Simulation summary

At the RPBE on r²SCAN geometries level, vanadium at an interstitial site in nickel monosilicide (NiSi) (Pnma) (remark: not checked against measurements; it pushes an atom of Ni off its site) shows a solution energy of V relative to bulk V of 1.64 eV.

At the r²SCAN+rVV10 on r²SCAN geometries level, cobalt interstitial in amorphous Al₂SiO₅ (q = +2 e, Fermi level in mid-gap, arithmetic mean over the global-minimum sites of the cells) (remark: not checked against measurements; a learned potential made the glass) shows a solution energy referenced to bulk Co of 1.43 eV and a formation energy with μ_Co set to the energy of an isolated Co atom of -3.46 eV.

According to RPBE on rescaled r²SCAN geometries, the V_W–N complex in ditungsten carbide (W₂C) (P-31m) (N uptake from NH₃ with H₂ evolution, at a site bordered by 5 W and 2 C, counting the cost of creating the vacancy by moving one W to its elemental phase) (remark: not checked against measurements) has a solution energy without ZPE correction of 2.66 eV and a zero-point-corrected dissolution energy (zero-point term from r²SCAN) of 2.26 eV.

At the DFT-r2SCAN level, an extra Hf atom in amorphous TaN (relaxed from the largest voids, mean over sites) (remark: not checked against measurements; a learned potential made the glass; an estimate, as the glass settled further at some sites) shows a solution energy referenced to bulk Hf of -0.74 eV.

According to PBEsol on r²SCAN geometries, the point defect Geᵢ in rhodium silicide (RhSi) (Pnma) (remark: not checked against measurements; it pushes an atom of Si off its site) has a solution energy of Ge relative to bulk Ge of 2.94 eV.

At the r²SCAN+rVV10 level, one NO molecule in OH-containing amorphous SiO₂ (OH/Si molar ratio 1/6, cell composition Si₃₆O₇₅H₆) (energetically preferred site in one glass model, centered 3.14 Å from the nearest atom of the unperturbed network, closest approach N–O at 2.90 Å) (remark: not checked against measurements; the glass is a bond-switching model; the search can miss sites where the gas takes an electron or reacts) shows an energy of solution from the gas phase (negative if energetically favourable) of -0.36 eV and a change in zero-point energy on dissolution of 0.03 eV.

According to r²SCAN+rVV10 on r²SCAN geometries, ruthenium interstitial in amorphous TeO₂ (charge state 0, averaged over the lowest-energy site in each cell) (remark: not checked against measurements; a learned potential made the glass) has a solution energy referenced to bulk Ru of 1.20 eV and a formation energy with μ_Ru set to the energy of an isolated Ru atom of -5.48 eV.

According to RPBE on r²SCAN geometries, the point defect Cr_Ti in titanium disilicide (TiSi₂) (Fddd) (remark: not checked against measurements) has a solution energy of Cr relative to bulk Cr and bulk Ti of 0.93 eV.